gas-phase ligand exchange Pt(CH3)2(cod) + Al(N(CH3)2)3 → Pt(N(CH3)2)(CH3)(cod) + Al(N(CH3)2)2(CH3), cod: 1,5-cyclooctadiene
functional: PBE0-D3(BJ)//ωB97X-D3(BJ)
remark: not checked against measurements
enthalpy of reaction at 298 K: 75.5 kJ/mol

Al diffusion along the Σ17 (530)[001] symmetric tilt grain boundary in bcc Mo
functional: r2SCAN
remark: this method missed its lab check
migration energy of the Al–vacancy pair on Mo sites along [001]: 1.63 eV
migration energy of the Al–vacancy pair on Mo sites along [3-50]: 1.66 eV
Al interstitial/interstitialcy migration energy, [001] direction: 1.43 eV

monoclinic ZrO2 (P21/c), interstitial N, net spin 1 μB at charge -2 and 0 μB at charge -3
functional: r2SCAN
remark: one charge is never the lowest (negative U); the carrier changes its orbital on the way; the host also self-traps holes; such barriers missed their lab check, and real ones can be far lower
Marcus barrier for hole capture in charge state -3: 0.07 eV

4H-SiC (P63mc), B on C's site next to interstitial H, on the quasi-cubic site of C, net spin 1 μB at charge -1 and 0 μB at charge -2
functional: HSE06
remark: one charge is never the lowest (negative U); the pair isn't bound at some charges
configuration coordinate displacement ΔQ for the -1/-2 transition: 1.73 amu^½ Å
maximum atomic displacement between charge states -1 and -2: 0.89 Å

oxygen-modified β-Si3N4(10-10) (formerly bare, 2 N substituted by 3 O, 6.0 per nm²), recoil ejection of Si from the surface, T = 0 K, cell area A = 1.32 nm², outward recoil ⊥ surface, Si bound to 4 substrate O atoms, height −2.42 Å relative to the topmost atom
functional: r²SCAN molecular dynamics
remark: not checked against measurements; it probably has to squeeze past another atom
threshold recoil energy: 25.5 eV
threshold recoil energy as a multiple of the removal energy without relaxation: 1.23

monoclinic HfO2(001) between TaN(001) electrodes, added Al atom (bonded to 3 O at 1.79 to 1.87 Å; 3.2 Å into the monoclinic HfO2(001) from the electrode's outer plane) at Al on Hf's site (3.2 Å into the monoclinic HfO2(001) from the electrode's outer plane) in a stack
functional: r2SCAN
remark: one small model of the interface; the stack has a lower, rebuilt form; includes a wider rearrangement of the stack; atoms move off their sites
ground-state QTAIM charge of Al: 1.74 e
on-site electron population difference, core-hole state minus ground state, in bands within ~1 eV of E_F: 0.02

gaseous SbCl2(OtBu)⁻, doublet, anion of: (tert-butoxo)dichloroantimony
functional: ωB97X-D3(BJ)
antimony–chlorine distance (centre to ligand): 2.608 Å
antimony–oxygen distance: 1.953 Å
bond angle ∠(Cl–Sb–Cl): 164 deg
Cl-Sb-O bond angle: 89 deg

WC (P-6m2, No. 187), Br trapped at a vacancy of W, Br coordination: 6 C + 2 W
functional: r2SCAN
shortest Br-C interatomic distance: 2.11 Å
shortest Br-W interatomic distance: 2.65 Å
distance from Br to the nearest ideal W lattice site (vacant): 0.37 Å

O vacancy whose neighbors include 2 N in place of 2 O, near the interface of a-Al2O3 on a-SiO2, z = 0.6 Å into amorphous Al2O3, with z = 0 at interface 1
functional: r2SCAN
remark: one site in one model; a metastable level in HSE06; a nearby site is lower; a lower state of another sort isn't counted; includes a wider rearrangement of the stack; the same calculation in HSE06 missed its lab check
Fermi level above the amorphous Al2O3 VBM at which charge states +2 and +1 have equal formation energy: 1.73 eV

reaction Ir(CH2CHCHCH2)(Cp)* → Ir(Cp)* + CH2CHCHCH2* on Ir(111) precovered with 1.9 (Cp) per nm², A = 1.61 nm²
functional: RPBE//rev-vdW-DF2
remark: the layer has a lower arrangement that the search missed; DFT didn't follow the whole path
E_TS relative to the gas-phase reactant: 2.58 eV

methylated silica glass (SiCOH) with three Si atoms per methyl group (simulation cell Si30C10O55H30), reaction Si-O + CH3OH → Si-OCH3 + H-O of one molecule with one Si-O bond, for one representative 1.6 Å Si–O bond, attacked Si coordinated by 4 O, leaving O by 2 Si, Si–O–Si angle 147°
functional: r²SCAN+rVV10
remark: this method missed its lab check on reaction energies; the glass is a bond-switching model
E(product) − E(empty glass) − E(free molecule): 0.18 eV

CH3CH(CH2)CH3 dissociation step Al(CH3CH(CH2)CH3)3* → Al(CH3CH(CH2)CH3)2* + CH3CH(CH2)CH3* on Al/Ni-terminated NiAl(110), Cl precoverage 6.1 nm⁻², A = 1.64 nm²
functional: harmonic transition-state theory on optB88-vdW//rev-vdW-DF2
remark: the same calculation in rev-vdW-DF2 missed its lab check on clean surfaces' barriers; the saddle has no imaginary mode on a rigid slab; the layer rearranges into a higher form than its reference, and a lower one may exist; the search may have missed a lower arrangement of the layer; the saddle is mainly another motion than the bond's breaking; may be too fast, as any rise to the separated fragments isn't counted
log₁₀ of the reaction probability per gas-surface collision at 300 °C, without blocking by the layer: -0.2

bare Ge(100), with buckled dimers (p(2×2)), surface Ge atom (bonded to 3 Ge, and to Al of the adsorbate; 0.2 Å below the adsorbate-free surface's top heavy atom; one of 2 alike) beside the adsorbed product of the step AlMe3 → AlMe2* + Me*, coverage 0.78 per nm²
functional: HSE06 ΔSCF on r²SCAN+rVV10 geometries
remark: its lab check passed, but had no case like this; a 3p hole stands in for the 3d one; the product may have lower forms
Ge 3d5/2 binding energy (referenced to the vacuum level of the adsorbate-free surface, calibrated to one measured line): 33.26 eV
Ge 3d5/2 CLS relative to the substrate component: -0.57 eV

reaction AlH2(Me-amd)* → AlH2* + Me-amd* on Al-terminated Ni2Al3(10-11), Me-amd: N,N'-dimethylacetamidinate
functional: RPBE//rev-vdW-DF2
remark: this method puts whole depositions too far uphill
Δ_rE for separately adsorbed species: -0.48 eV

V_O defect in the interface region of a-HfO2 on a-SiO2, interface model 2, 0.6 Å into the amorphous SiO2 from interface 1, total charge 0, reaction: the O vacancy + H2 → 2 H on its cations
functional: RPBE + transition-state theory with a kT/h prefactor
remark: one path at one site in one model; the bonds that change differ from those named; not checked against measurements
log10(k_f/s⁻¹) with zero-point energy correction at 125 °C: -13.5
log10(k_f/s⁻¹) with zero-point energy correction at 400 °C: -2.5
log10 of the ZPE-corrected reverse rate constant in s⁻¹ at 125 °C: -15.1
log10 of the ZPE-corrected reverse rate constant in s⁻¹ at 400 °C: -3.4

non-crystalline In–Ga–Zn oxide with [In]:[Ga]:[Zn] = 3:2:1, O atom (bonded to 4 In at 2.09 to 2.33 Å), quenched structure 8, no defects
functional: r2SCAN
remark: such values missed their lab check; a learned potential made the glass
¹⁷O quadrupole coupling C_Q (eQV_zz/h): 3.26 MHz
quadrupolar asymmetry parameter η_Q: 0.82

4H-SiC (P63mc) with Mg on 6.25% of the C sites (3.0×10²¹ cm⁻³), periodic array of neutral dopants, site beside 4 Si (quasi-cubic), at the undoped r2SCAN lattice, site symmetry 1, no spin-orbit coupling
functional: LAK on r²SCAN geometries
remark: not checked against measurements; the structure may be peculiar to so small a cell; another form is close in energy, and other methods may prefer it
calculated ε̄ − E_V of the second-lowest in-gap impurity band: 2.43 eV
calculated onset of the second-lowest impurity band in the band gap above the VBM: 2.25 eV
calculated maximum energy of the second-lowest defect band in the gap above the VBM: 2.60 eV
electron occupancy of the next-to-lowest impurity band in the gap: 100 %
share on Mg of the second-lowest impurity band in the gap: 5 %
localization on the atoms neighbouring Mg of the second-lowest in-gap impurity band: 43 %

TaN (P-62m, No. 189), vacancy-assisted nickel migration, substituting for Ta, as a complex with a vacant Ta site
functional: r2SCAN
remark: not checked against measurements; activation energies built on it missed their lab check
activation energy for migration in the [001] direction: 3.39 eV
upper limit of the migration energy within the (001) plane: 3.68 eV
upper bound on the barrier to 3D long-range migration, E_m: 4.03 eV
highest saddle-point energy for solute jumps, relative to the most stable solute–vacancy pair: 0.89 eV

the reaction Rh(MeCp)(chd)* → Rh(chd)* + (MeCp)* on Rh(100), chd: 1,3-cyclohexadiene
functional: optB88-vdW//rev-vdW-DF2
remark: the same calculation in rev-vdW-DF2 missed its lab check; an adsorbed state has a lower form, perhaps behind a barrier; the path may rise further; only an estimate, as no saddle converged
E_a from the adsorbed reactant: 0.18 eV

B-doped InGaZnO4 (R3m, 25% of Zn sites substituted, 3.1×10²¹ cm⁻³), Ga and Zn on separate crystal planes, periodically arranged neutral dopants, cell fixed to the undoped r2SCAN one, site point group m, spin-orbit interaction omitted
functional: r2SCAN
remark: the same calculation in HSE06 missed its lab check; the host is distorted throughout the cell; another form is close in energy, and other methods may prefer it
calculated band gap change of the undoped host at the same electron concentration in a jellium background: -0.003 eV
shift of the absorption edge to higher energy in the dopant-free host with the same number of extra electrons in jellium: 1.999 eV
electron optical mass in the jellium-doped pure host at equal carrier density: 0.656 m₀
bare free-carrier plasmon energy of the impurity-free host with the same number of added electrons in jellium: 2.54 eV

amorphous In-Zn-O with In:Zn = 5:1, O atom (bonded to 3 In; 2.85 Å from the defect) at interstitial H (charge +1; as a hydroxyl; nearest metals In at 2.5 Å, In at 2.6 Å, In at 2.7 Å, In at 2.8 Å and Zn at 2.9 Å)
functional: r2SCAN
remark: not checked against measurements; a learned potential made the glass; without the cell's charged background, about 0.2 eV higher per unit of positive charge; with the core hole its sign may differ
ΔE_B(O 1s, initial state) with respect to the pristine-film O average: -0.13 eV
O 1s binding energy shift without final-state effects, relative to the same atom in the absence of the defect: -0.03 eV

amorphous In-Zn oxide (In:Zn = 1:2), Zn atom (bonded to 4 O; 2.48 Å from the defect) at interstitial H (charge -1; as a hydroxyl; nearest metals Zn at 2.2 Å, Zn at 2.4 Å, Zn at 2.5 Å, Zn at 2.5 Å and Zn at 2.6 Å)
functional: LAK on r²SCAN geometries
remark: such values missed their lab check; a learned potential made the glass; it may ionize in a larger cell; metals trap two of the electrons, and in HSE06 such forms are almost never as stable as charge +1; includes a lasting rearrangement of the glass
⁶⁷Zn quadrupole coupling C_Q (eQV_zz/h): -23.4 MHz

NO adsorbed on α-cristobalite SiO2(101) with 4.9 F per nm², coverage 0.61 per nm², intact
functional: r²SCAN+rVV10
remark: not checked against measurements
adsorption energy E_ads (negative = exothermic): -0.18 eV

surface step Al(CH3)I2* → AlI2* + CH3* on Al-terminated ZrAl3(110) with the D0₂₃ structure
functional: optB88-vdW//rev-vdW-DF2
remark: this method puts whole depositions too far uphill
Δ_rE for separately adsorbed species: 0.01 eV

(0001) surface of fluorinated α-Al2O3, 15.3 F atoms/nm², ligand transfer F* + AlCl(CH3)2 → CH3* + AlFCl(CH3), which hands CH3 to a top Al atom (originally bonded to 3 O and 3 F; already with 2 CH3 in place of as many F), cell area 1.37 nm²
functional: r²SCAN+rVV10
remark: other bonds change too
zero-point correction to the activation barrier from the adsorbed state: -0.01 eV
ΔZPE of the transition state relative to the separated reactants: 0.00 eV

zircon (ZrSiO4), La_Zr–V_O, charge +2, spin 1/2, about C1 symmetry, nucleus: Si with 4 O at 1.60 to 1.65 Å, 1.65 Å from the atom with the most spin
functional: HSE06
remark: the defect's images may have set the spin's place
∫(ρ↑ − ρ↓) dV over the atom's Voronoi cell: -0.009 electrons
PAW-sphere s spin population of the atom: -0.003 electrons
atomic p spin population ρ_p (PAW sphere): -0.007 electrons

HfO2/SiO2 on Si(001), Si atom (bonded to 3 O at 1.60 to 1.80 Å and 1 Hf at 3.02 Å; 1.2 Å from the defect's centre; 0.3 Å into the amorphous HfO2 from the SiO2/HfO2 interface nearest the channel's upper face) at an O vacancy (charge 0; 0.1 Å into the amorphous SiO2 from the SiO2/HfO2 interface nearest the channel's upper face) in a stack
functional: PBEsol ΔSCF on HSE06 geometries
remark: atoms' shifts narrowly missed their lab check; one small model of the interface; a final state kept from drawing electrons into an empty level; the frozen core made Si's shifts 12% too large in test molecules; includes this model's interface dipole
Si 2p core-level shift relative to the mean binding energy inside defect-free Si: 1.97 eV
initial-state term of the Si 2p XPS chemical shift, measured from the mean peak position within the Si layer of the defect-free model: 0.64 eV
final-state contribution to the Si 2p core-level shift relative to the mean line inside defect-free Si: 1.33 eV

single F atom adsorbed on clean InP(110)
functional: transition-state theory on HSE06//r²SCAN+rVV10 with r²SCAN+rVV10's prefactor
remark: the same calculation in r2SCAN+rVV10 missed its lab check on barriers
single-path hopping rate in the second most favorable direction at 25 °C: 0.00017 s⁻¹
single-path hopping rate in the second most favorable direction at 100 °C: 0.31 s⁻¹
single-path hopping rate in the second most favorable direction at 250 °C: 1700 s⁻¹
single-path hopping rate in the second most favorable direction at 400 °C: 190000 s⁻¹

silicon dangling bond back-bonded to three N atoms with an Br atom added, near the interface of SiO2 on Si3N4, z = 6.8 Å into amorphous Si3N4, with z = 0 at interface 1
functional: TASK
remark: one site in one model; one charge is only metastable; the glass itself may hold the carrier; a lower structure may be missing; the same calculation in HSE06 missed its lab check
Fermi level above the amorphous Si3N4 VBM at which charge states +1 and 0 have equal formation energy: -0.17 eV

amorphous In-Ga oxide (In:Ga = 1:5), O atom (bonded to 4 Ga; 2.93 Å from the defect) at interstitial H (charge -1; as H on metal; nearest metals Ga at 1.5 Å, In at 2.2 Å, Ga at 2.7 Å, Ga at 3.1 Å and Ga at 3.2 Å)
functional: r2SCAN
remark: not checked against measurements; a learned potential made the glass; usually not the lowest form at this charge; without the cell's charged background, about 0.2 eV higher per unit of positive charge; with the core hole its sign may differ
ΔE_B(O 1s, initial state) with respect to the pristine-film O average: 0.54 eV
O 1s binding energy shift without final-state effects, relative to the same atom in the absence of the defect: 0.12 eV

zinc-blende Ge0.5Si0.5, Mg_Ge, ordered host lattice, charge-neutral defect, N↑ − N↓ = 2
functional: HSE06 (partly with r²SCAN force constants) + T-matrix
remark: not checked against measurements; leaves out scattering by the defect's spin or reorientation; the change in the bonds probably reaches beyond the atoms calculated; rough, as its electronic state depends on the k-points; the real, disordered material conducts heat much less well
lowest frequency of resonant phonon scattering, identified from phase shifts, sharp or broad: 2.4 THz

P21/c monoclinic phase of Hf0.75Zr0.25O2 with Sc dopants at 12.5% of cation sites and charge-neutralizing O vacancies at 3.12% of sites, σ = 0, single SQS configuration, Hf21Zr7Sc4O62
functional: HSE06
mean strain-clamped static permittivity, electronic plus ionic: 17.1
lowest principal low-frequency permittivity at constant strain, electronic plus ionic: 14.9
intermediate principal value of the clamped static dielectric tensor: 17.8
ε_max^S (static, largest principal value): 18.6